Calculated properties

Task: estimate the DFT-LDA result for an ultrathin sheet of VSnS₂Se₂ in P2/m (2-layer) (remark: doubtful).
Answer: work function 5.86 eV

Task: estimate the HSE06 hybrid DFT result for the (10-10) surface of Sr3AuIn3Ge2 in P-62m (6.5 Å film).
Answer: work function 3.19 eV

Q: What does r2SCAN meta-GGA give for the (100) surface of CoPtCu2 in I-4m2 (3.7 Å film)?
A: The work function is 4.83 eV.

Q: What does HSE06 hybrid DFT give for a BaGa₂Ge₂(100) slab in I4/mmm (film thickness 8.9 Å)?
A: The work function is 3.81 eV.

Task: estimate the GAM result for a La₂RhPtP₂(112̄0) slab in P6̄m2 (film thickness 8.3 Å).
Answer: work function 3.56 eV

Task: estimate the optB86b-vdW result for an ultrathin sheet of ordered ZrS₀.₅Se₀.₅Te in Pm (4-layer).
Answer: work function 5.02 eV

Q: What does mBEEF give for a TiRh₆Al₅(010) slab in Cmmm (film thickness 6.3 Å)?
A: The work function is 4.93 eV.

Q: What does DFT (PBEsol) give for the (010) surface of Ta2VO6 in C2/m (3.7 Å film)?
A: The work function is 3.87 eV.

Task: estimate the EV93 result for a Sc₅Ni₄Zn(110) slab in P4/mmm (film thickness 8.9 Å).
Answer: work function 3.10 eV

Q: What does vdW-DF3-opt1 give for an Y₂CuSe(100) slab in Cmcm (film thickness 15.4 Å)?
A: The work function is 3.14 eV.

Q: What does r2SCAN meta-GGA give for a MgAu₈Ga₂(001) slab in C2/m (film thickness 12.4 Å)?
A: The work function is 4.63 eV.

Q: What does DFT (PBEsol) give for an Ir₅Co(101̄0) slab in P6̄2m (film thickness 4.0 Å) (remark: not the ground state)?
A: The work function is 5.25 eV.

Q: What does DFT (PBEsol) give for an ordered Sn₀.₂₅Ge₀.₇₅(100) slab in P2/m (H-passivated thin film, t = 13.6 Å) (remark: doubtful: a label or description may not fit the structure that was computed)?
A: The work function is 4.37 eV.

Task: estimate the r2SCAN meta-GGA result for a slab cut parallel to the (101̄1) plane of Fe₃SnGe (ca. 8 Å thick, in the ordered crystal's own setting, outermost Fe sites occupied by Os).
Answer: work function 4.71 eV

Q: What does HSE06 hybrid DFT give for a Zr₄AgZn(101) slab in P4/mmm (film thickness 9.4 Å)?
A: The work function is 3.17 eV.

Task: estimate the r2SCAN+SOC result for the (11-20) surface of BaZn2Al in R-3m (4.4 Å film).
Answer: work function 3.33 eV

Task: estimate the DFT-LDA result for a C54 titanium digermanide(010) slab in Fddd (film thickness 8.5 Å).
Answer: work function 4.51 eV

Q: What does DFT (PBEsol) give for the (010) surface of TaRuSi in Pnma (3.8 Å film)?
A: The work function is 4.73 eV.

Q: What does BEEF-vdW give for a LaScPt₂Ge₂(101̄0) slab in P3̄m1 (film thickness 15.1 Å)?
A: The work function is 4.76 eV.

Task: estimate the HSE06 hybrid DFT result for the (101) surface of EuFe2P2 in I4/mmm (3.5 Å film) (remark: doubtful).
Answer: work function 4.57 eV

Task: estimate the r2SCAN meta-GGA result for a slab cut parallel to the (010) plane of CrRh₂ (~14 Å thick ({10-10} of the parent hexagonal lattice)).
Answer: work function 4.98 eV

Task: estimate the vdW-DF2 result for a (100) film of Ta4Mo (about 11 Å thick ({210} on the underlying cubic axes), with Nb for the outermost Ta).
Answer: work function 4.22 eV

Task: estimate the mBEEF result for a TiPtPdAu(100) slab in I4̄m2 (film thickness 3.9 Å).
Answer: work function 5.19 eV

Task: estimate the DFT (PBEsol) result for a slab cut parallel to the (110) plane of Ir₂CoZn (thickness ≈ 8 Å, Ni substituted for the outermost Co).
Answer: work function 5.21 eV